With r²SCAN, we obtain for C49 ZrSi₂ ((001) plane strained biaxially by -3%, remaining dimensions unchanged) a mean distance to the nearest neighbour of 2.537 Å, a shortest distance from Zr to its first shell of neighbours of 2.669 Å and a longest distance from Zr to its first shell of neighbours of 2.891 Å.
With r²SCAN, we obtain for tetragonal Ni₂ZrSi₂ [I4/mmm] (+1.5% uniaxial deformation along [001], cell otherwise fixed) a mean distance to the nearest neighbour of 2.393 Å, a shortest distance from Zr to its first shell of neighbours of 2.901 Å and a longest distance from Zr to its first shell of neighbours of 3.083 Å.